Computed values

Q: What does SOGGA11-X give for CdHg2ZnTe3S (Cm)?
A: The theoretical bandgap is 2.2 eV.

Q: What does r²SCAN give for PtPdAgSi (P4mm)?
A: The theoretical bandgap is 0.0 eV.

Q: What does r²SCAN0 give for VZnBr4 (C2/m) (remark: not the ground state)?
A: The theoretical bandgap is 4.3 eV.

Q: What does HSE give for Cs4RbCuO2Te (P4/mmm) (applied [110]–[001] shear of +3.38%)?
A: The theoretical bandgap is 2.0 eV.

Task: estimate the HSE result for chalcopyrite silver indium sulfide (applied [100]–[001] shear of +3%).
Answer: theoretical bandgap 1.5 eV
Experiment gives unstrained AgInS2 (chalcopyrite, I-42d) a band gap of 1.9 eV.

Task: estimate the M08-HX result for MgO (magnesium oxide) (P3m1).
Answer: theoretical bandgap 8.1 eV
When MgO (rock-salt, Fm-3m) is measured, the band gap is 7.8 eV (approximate).

Task: estimate the HSE03 result for K6Hg3O (C2/m).
Answer: theoretical bandgap 0.0 eV

Task: estimate the GGA-PBEsol result for LaAlSi (I4_1md).
Answer: theoretical bandgap 0.0 eV